First-principles data

Compound & System & Theory & Remark & Result \\
\hline
OH-terminated amorphous SiO$_{2}$ (4.1 OH nm⁻²) & reaction [C2H2N3]* + HfCl4 → Cl* + [C2H2N3]HfCl3 at a full inhibitor layer of 1,2,4-triazole (bound by triazole + OH* → C2H2N3* + H2O; 3.4 per nm²), 1.45 nm² cell, gas at 10 Pa & transition-state theory on optB88-vdW//r²SCAN+rVV10 & not checked against measurements; one patch of a glass that a learned potential made; the slab has a lower form; with estimated vibrations & Arrhenius activation energy of the gaseous product's desorption step, 250 °C 1.10 eV; log10 of the desorption rate constant of the gaseous product in s⁻¹ at 250 °C 8.5 \\
amorphous HfO2 with 6.7 OH per nm² & reaction O-H* + MoO2Cl2 → O-MoO2Cl* + HCl at a full inhibitor layer of trimethoxy(propyl)silane (bound by Si(nPr)(OMe)3 + H* → SiC5H13O2* + CH4O; 2.5 per nm²), less one molecule per cell,, 1.19 nm² cell, gas at 10 Pa & transition-state theory on r²SCAN+rVV10 & not checked against measurements; one patch of a glass that a learned potential made; the separated products may be too high; with estimated vibrations & Arrhenius activation energy of the gaseous product's desorption step, 400 °C 0.38 eV; lg(A/s⁻¹), desorption of the gaseous product, T = 400 °C 15.7; log10 of the desorption rate constant of the gaseous product in s⁻¹ at 400 °C 12.9 \\
Cu$_{2}$O(100) with a bridging OH density of 5.6 nm⁻², as a model of the native oxide on Cu & reaction C4H10O3P* + H2 → BuPO3H2 + H* at a full inhibitor layer of butylphosphonic acid (bound by BuPO3H2 + OH* → PC4H10O3* + H2O; 5.6 per nm²), 1.43 nm² cell, gas at 10 Pa & transition-state theory on HSE06-D3(BJ)//r²SCAN+rVV10 & r2SCAN+rVV10 missed its lab check on layers' densities and losses & Arrhenius activation energy of the gaseous product's desorption step, 250 °C 0.93 eV; log10 of the desorption rate constant of the gaseous product in s⁻¹ at 250 °C 12.1 \\
amorphous Si3N4 with 4.3 NH2 and 4.3 NH per nm², carrying the product of Ru(tmm)(CO)3 → Ru(tmm)(CO)2* + CO & reaction Ru(tmm)(CO)2* + H2 → Ru(tmm)(CO)2(H2) (which leaves the surface), 1.16 nm² cell, gas at 10 Pa & transition-state theory on ωB97M-V//r²SCAN+rVV10 & not checked against measurements; its edge-sharing tetrahedra may be unusually reactive; one patch of a glass that a learned potential made; the slab has a lower form & Arrhenius activation energy of the gaseous product's desorption step, 250 °C 0.63 eV; log10 of the desorption rate constant of the gaseous product in s⁻¹ at 250 °C 11.8 \\
OH-terminated amorphous TiO$_{2}$ (4.1 OH nm⁻²) & reaction C4H12NOSi* + H* → C4H13NOSi at a full inhibitor layer of bis(dimethylamino)dimethylsilane (bound by SiMe2(NMe2)2 + H* → SiC4H12N* + C2H7N; 2.0 per nm²), 1.46 nm² cell & transition-state theory on r²SCAN+rVV10 & this method missed its lab check on layers' densities and losses; one patch of a glass that a learned potential made & Arrhenius activation energy of the gaseous product's desorption step, 250 °C 1.36 eV; lg(A/s⁻¹), desorption of the gaseous product, T = 250 °C 20.2; log10 of the desorption rate constant of the gaseous product in s⁻¹ at 250 °C 7.1 \\
amorphous Ta2O5 with 4.7 OH per nm² & reaction OH* + BuSH → SBu* + H2O (BuSH = butanethiol), 1.27 nm² cell, gas at 10 Pa & transition-state theory on r²SCAN+rVV10 & not checked against measurements; one patch of a glass that a learned potential made; the slab has a lower form & Arrhenius activation energy of the gaseous product's desorption step, 250 °C 0.64 eV; lg(A/s⁻¹), desorption of the gaseous product, T = 250 °C 16.0; log10 of the desorption rate constant of the gaseous product in s⁻¹ at 250 °C 9.8 \\
amorphous Al$_{2}$O$_{3}$ surface model with OH at 7.2 nm⁻² and a bound Mo(C$_{6}$H$_{6}$) species produced from Mo(C$_{6}$H$_{6}$)$_{2}$ with loss of C$_{6}$H$_{6}$ & reaction Mo(C6H6)* + H2 → Mo(H2)* + C6H6 (with the co-reactant's H-H bond parted), 1.11 nm² cell, gas at 10 Pa & transition-state theory on rev-vdW-DF2//r²SCAN+rVV10 & not checked against measurements; an upper limit; its electronic state is in doubt; one patch of a glass that a learned potential made; the adsorbed product is no minimum; the precursor's own reaction is doubtful; the slab has a lower form & Arrhenius activation energy of the gaseous product's desorption step, 250 °C 0.53 eV; log10 of the desorption rate constant of the gaseous product in s⁻¹ at 250 °C 10.3 \\
bare Cu(111) surface & reaction [C6H6N]* + HfCp2Cl2 → Cl* + [C6H6N]Hf(C5H5)2Cl (HfCp2Cl2 = dichlorobis(cyclopentadienyl)hafnium) at a full inhibitor layer of aniline (bound by aniline → C6H6N* + ½ H2; 5.4 per nm²), 1.48 nm² cell, gas at 10 Pa & transition-state theory on rev-vdW-DF2//r²SCAN+rVV10 & not checked against measurements; a surface atom is drawn up, over an unknown barrier; with estimated vibrations & Arrhenius activation energy of the gaseous product's desorption step, 250 °C 1.05 eV; log10 of the desorption rate constant of the gaseous product in s⁻¹ at 250 °C 8.6 \\
bare TiN(100) & reaction [C6H6N]* + Mo(PhEt)2 → [C6H6N]Mo(PhEt)* + PhEt (Mo(PhEt)2 = bis(ethylbenzene)molybdenum) at a full inhibitor layer of aniline (bound by aniline → C6H6N* + ½ H2; 4.5 per nm²), less one molecule per cell,, 1.78 nm² cell, gas at 10 Pa & transition-state theory on optB88-vdW//r²SCAN+rVV10 & not checked against measurements; with estimated vibrations & Arrhenius activation energy of the gaseous product's desorption step, 250 °C 0.85 eV; log10 of the desorption rate constant of the gaseous product in s⁻¹ at 250 °C 7.9 \\